[r2SCAN] near-interface Ge dangling bond with two Si and one Ge back-bonds at SiO₂ on strain-relaxed Si₀.₂₅Ge₀.₇₅(001), 0.9 Å into the Si0.25Ge0.75 from interface 1, total charge +1, reaction: Ge-H → bare Ge + H in a nearby bond (remark: one path at one site in one model; an end point may not be fully relaxed; the products have a lower arrangement; only H's modes are counted, with one too many at the saddle; the same calculation in HSE06 missed its lab check): zero-point correction to the forward barrier (with hydrogen) = -0.034 eV, zero-point correction to the forward barrier (with deuterium) = -0.024 eV, zero-point correction to the reverse barrier (with hydrogen) = -0.035 eV, zero-point correction to the reverse barrier (with deuterium) = -0.025 eV, zero-point correction to the reaction energy (with hydrogen) = 0.001 eV, zero-point correction to the reaction energy (with deuterium) = 0.000 eV
[r2SCAN] oxygen vacancy near the a-Al₂O₃/a-InGa₃Zn₂O₈ interface, 2.3 Å into the amorphous InGa3Zn2O8 from interface 2, total charge 0, reaction: the O vacancy + H2 → 2 H on its cations (remark: one path at one site in one model; only one step of a longer route, starting from an intermediate; only H's modes are counted; not checked against measurements): zero-point correction to the forward barrier (with hydrogen) = -0.063 eV, zero-point correction to the forward barrier (with deuterium) = -0.044 eV, zero-point correction to the reverse barrier (with hydrogen) = -0.009 eV, zero-point correction to the reverse barrier (with deuterium) = -0.007 eV, zero-point correction to the reaction energy (with hydrogen) = -0.053 eV, zero-point correction to the reaction energy (with deuterium) = -0.038 eV
[r2SCAN] a regular As-As bond near the interface of Al2O3 on As-terminated In0.5Ga0.5As(001), 1.2 Å into the In0.5Ga0.5As from interface 1, the upper As-terminated (001) face of In0.5Ga0.5As against Al2O3, total charge 0, reaction: among the atoms of As-As + NH3, a step that breaks As-Al, O-Al and N-H and forms As-H (remark: one path at one site in one model; a more direct path may be much lower; the reactants have a lower arrangement; the products have a lower arrangement; only H's modes are counted; not checked against measurements): zero-point correction to the forward barrier (with hydrogen) = -0.208 eV, zero-point correction to the forward barrier (with deuterium) = -0.147 eV, zero-point correction to the reverse barrier (with hydrogen) = -0.075 eV, zero-point correction to the reverse barrier (with deuterium) = -0.053 eV, zero-point correction to the reaction energy (with hydrogen) = -0.133 eV, zero-point correction to the reaction energy (with deuterium) = -0.094 eV
[r2SCAN+rVV10] an O vacancy near the interface of amorphous Al2O3 on SnO(001), 7.6 Å into the SnO from interface 1, total charge +1, reaction: H in the O vacancy → the vacancy + H on a nearby anion (remark: one path at one site in one model; only H's modes are counted; not checked against measurements): zero-point correction to the forward barrier (with hydrogen) = -0.022 eV, zero-point correction to the forward barrier (with deuterium) = -0.015 eV, zero-point correction to the reverse barrier (with hydrogen) = -0.188 eV, zero-point correction to the reverse barrier (with deuterium) = -0.133 eV, zero-point correction to the reaction energy (with hydrogen) = 0.166 eV, zero-point correction to the reaction energy (with deuterium) = 0.118 eV
[r2SCAN] a Ge dangling bond (backed by three Ge) near the interface of HfO2 on Ge(001), 0.7 Å into the Ge from interface 2, the lower (001) face of Ge against HfO2, total charge 0, reaction: Ge-H → bare Ge + H on a nearby anion (remark: one path at one site in one model; only H's modes are counted; not checked against measurements): zero-point correction to the forward barrier (with hydrogen) = -0.079 eV, zero-point correction to the forward barrier (with deuterium) = -0.056 eV, zero-point correction to the reverse barrier (with hydrogen) = -0.188 eV, zero-point correction to the reverse barrier (with deuterium) = -0.133 eV, zero-point correction to the reaction energy (with hydrogen) = 0.109 eV, zero-point correction to the reaction energy (with deuterium) = 0.077 eV
[r2SCAN] a Ge dangling bond (backed by three Si) near the interface of SiO2 on relaxed Si0.75Ge0.25(001), 0.5 Å into the Si0.75Ge0.25 from interface 2, total charge 0, reaction: Ge• + HCl → Ge-Cl + H (remark: one path at one site in one model; the released atom ends up bonded, not free; only H's modes are counted, with one too many at the saddle; not checked against measurements): zero-point correction to the forward barrier (with hydrogen) = -0.029 eV, zero-point correction to the forward barrier (with deuterium) = -0.020 eV, zero-point correction to the reverse barrier (with hydrogen) = 0.021 eV, zero-point correction to the reverse barrier (with deuterium) = 0.015 eV, zero-point correction to the reaction energy (with hydrogen) = -0.050 eV, zero-point correction to the reaction energy (with deuterium) = -0.035 eV
[r2SCAN] Si₃N₄/Si(001) interface with a nearby nitrogen vacancy, 0.5 Å into the Si from interface 2, total charge +2, reaction: H in the N vacancy → the vacancy + H on a nearby anion (remark: one path at one site in one model; more than one step, with one saddle converged; only H's modes are counted; not checked against measurements): zero-point correction to the forward barrier (with hydrogen) = -0.028 eV, zero-point correction to the forward barrier (with deuterium) = -0.020 eV, zero-point correction to the reverse barrier (with hydrogen) = -0.141 eV, zero-point correction to the reverse barrier (with deuterium) = -0.099 eV, zero-point correction to the reaction energy (with hydrogen) = 0.112 eV, zero-point correction to the reaction energy (with deuterium) = 0.079 eV
[r2SCAN] a Si dangling bond (backed by one Ge, one O and one Si) near the interface of SiO2 on Si0.5Ge0.5(001) strained to Si, 0.7 Å into the Si0.5Ge0.5 from interface 2, total charge 0, reaction: Si-H → H in one of that atom's back bonds (remark: one path at one site in one model; only H's modes are counted, with one too many at the saddle; the same calculation in HSE06 missed its lab check): zero-point correction to the forward barrier (with hydrogen) = -0.049 eV, zero-point correction to the forward barrier (with deuterium) = -0.034 eV, zero-point correction to the reverse barrier (with hydrogen) = -0.014 eV, zero-point correction to the reverse barrier (with deuterium) = -0.010 eV, zero-point correction to the reaction energy (with hydrogen) = -0.035 eV, zero-point correction to the reaction energy (with deuterium) = -0.025 eV
[r2SCAN] O monovacancy close to the am-SiO₂/beta-Ga₂O₃(-201) heterointerface, 2.9 Å into the β-Ga2O3 from interface 1, total charge 0, reaction: the O vacancy + H2 → 2 H on its cations (remark: one path at one site in one model; only H's modes are counted, with one too many at the saddle; not checked against measurements): zero-point correction to the forward barrier (with hydrogen) = -0.042 eV, zero-point correction to the forward barrier (with deuterium) = -0.030 eV, zero-point correction to the reverse barrier (with hydrogen) = -0.043 eV, zero-point correction to the reverse barrier (with deuterium) = -0.031 eV, zero-point correction to the reaction energy (with hydrogen) = 0.001 eV, zero-point correction to the reaction energy (with deuterium) = 0.001 eV
[r2SCAN+rVV10] S vacancy in the near-interface region of amorphous SiO₂ on a single MoS₂ layer, 1.5 Å into the monolayer MoS2 from interface 2, total charge +1, reaction: H in the S vacancy → the vacancy + H on a nearby anion (remark: one path at one site in one model; may include a change elsewhere in the stack; only H's modes are counted; not checked against measurements): zero-point correction to the forward barrier (with hydrogen) = 0.017 eV, zero-point correction to the forward barrier (with deuterium) = 0.012 eV, zero-point correction to the reverse barrier (with hydrogen) = -0.108 eV, zero-point correction to the reverse barrier (with deuterium) = -0.076 eV, zero-point correction to the reaction energy (with hydrogen) = 0.125 eV, zero-point correction to the reaction energy (with deuterium) = 0.088 eV
[r2SCAN] GeO₂/Ge(001) interface with a nearby oxygen vacancy, 5.1 Å into the amorphous GeO2 from interface 2, total charge 0, reaction: Ge-Ge + H2O → Ge-OH + H-Ge (remark: one path at one site in one model; may include a change elsewhere in the stack; the top is that of the reactants' approach, before the bond breaks; only H's modes are counted, with one too many at the saddle; not checked against measurements): zero-point correction to the forward barrier (with hydrogen) = -0.004 eV, zero-point correction to the forward barrier (with deuterium) = -0.003 eV, zero-point correction to the reverse barrier (with hydrogen) = 0.089 eV, zero-point correction to the reverse barrier (with deuterium) = 0.063 eV, zero-point correction to the reaction energy (with hydrogen) = -0.093 eV, zero-point correction to the reaction energy (with deuterium) = -0.066 eV
[r2SCAN] a Si dangling bond (backed by three C) near the interface of nitrided SiO2 on the polar faces of 4H-SiC, 0.7 Å into the 4H-SiC from interface 1, the Si face, (0001), of 4H-SiC against nitrided SiO2, total charge 0, reaction: Si-H → H in one of that atom's back bonds (remark: one path at one site in one model; only H's modes are counted; the same calculation in HSE06 missed its lab check): zero-point correction to the forward barrier (with hydrogen) = -0.066 eV, zero-point correction to the forward barrier (with deuterium) = -0.047 eV, zero-point correction to the reverse barrier (with hydrogen) = -0.088 eV, zero-point correction to the reverse barrier (with deuterium) = -0.063 eV, zero-point correction to the reaction energy (with hydrogen) = 0.023 eV, zero-point correction to the reaction energy (with deuterium) = 0.016 eV